First-principles data

PET-MAD-S 1.6 (machine-learned potential) predicts that Cu<sub>2</sub>GeSSe<sub>2</sub> [Cmc2<sub>1</sub>] has a Hill shear modulus of 27.48 GPa, a Young's modulus (Voigt–Reuss–Hill average) of 72.44 GPa, a Poisson's ratio (Hill) of 0.318, a longitudinal sound velocity v<sub>l</sub> (polycrystalline) of 4.417 km s⁻¹, a v<sub>t</sub> (polycrystal) of 2.282 km s⁻¹ and a θ<sub>D</sub>^el of 278.2 K. MACE-MPA-0 (machine-learned potential) gives Y<sub>3</sub>Ni<sub>3</sub>Sn [Cmcm] a Hill shear modulus of 29.23 GPa, a Young's modulus (Voigt–Reuss–Hill average) of 78.40 GPa, a Poisson's ratio (Hill) of 0.341, a longitudinal sound velocity v<sub>l</sub> (polycrystalline) of 4.308 km s⁻¹, a v<sub>t</sub> (polycrystal) of 2.115 km s⁻¹ and a θ<sub>D</sub>^el of 258.8 K. PBEsol predicts that Ba<sub>3</sub>ZnS<sub>4</sub> [R-3c] has a Hill shear modulus of 24.37 GPa, a Young's modulus (Voigt–Reuss–Hill average) of 62.00 GPa, a c<sub>11</sub> of 89.17 GPa, a c<sub>12</sub> of 29.92 GPa and a c<sub>13</sub> of 23.87 GPa. PET-MAD-S 1.6+D3(BJ) (machine-learned potential) gives ScB<sub>4</sub>P<sub>5</sub> [I-4] a Hill shear modulus of 46.36 GPa, a Young's modulus (Voigt–Reuss–Hill average) of 123.4 GPa, a c<sub>11</sub> of 153.7 GPa, a c<sub>12</sub> of 99.61 GPa, a c<sub>13</sub> of 94.42 GPa and a c<sub>33</sub> of 225.4 GPa. SevenNet-l3i5+D3(BJ) (machine-learned potential) gives TiSHBr [R3m] a Hill shear modulus of 27.90 GPa, a Young's modulus (Voigt–Reuss–Hill average) of 71.54 GPa, a c<sub>11</sub> of 192.3 GPa, a c<sub>12</sub> of 90.21 GPa, a c<sub>13</sub> of 7.29 GPa and a c<sub>33</sub> of 47.51 GPa. PET-MAD-S 1.6 (machine-learned potential) predicts that Sr<sub>4</sub>PbSnS<sub>6</sub> [C2/m] has a Hill shear modulus of 32.31 GPa, a Young's modulus (Voigt–Reuss–Hill average) of 80.54 GPa, a Poisson's ratio (Hill) of 0.246, a longitudinal sound velocity v<sub>l</sub> (polycrystalline) of 4.651 km s⁻¹, a v<sub>t</sub> (polycrystal) of 2.698 km s⁻¹ and a θ<sub>D</sub>^el of 296.8 K. SevenNet-0 (machine-learned potential) predicts that Y<sub>2</sub>GdScS<sub>6</sub> [C2/m] has a Hill shear modulus of 28.78 GPa, a Young's modulus (Voigt–Reuss–Hill average) of 75.45 GPa, a Poisson's ratio (Hill) of 0.311, a longitudinal sound velocity v<sub>l</sub> (polycrystalline) of 4.975 km s⁻¹, a v<sub>t</sub> (polycrystal) of 2.607 km s⁻¹ and a θ<sub>D</sub>^el of 307.8 K. PET-OMAD-S (machine-learned potential) gives Cd<sub>2</sub>Sn<sub>2</sub>S<sub>3</sub>Se [R-3m] a Hill shear modulus of 24.90 GPa, a Young's modulus (Voigt–Reuss–Hill average) of 66.21 GPa, a c<sub>11</sub> of 93.47 GPa, a c<sub>12</sub> of 45.18 GPa, a c<sub>13</sub> of 53.80 GPa and a c<sub>33</sub> of 90.71 GPa.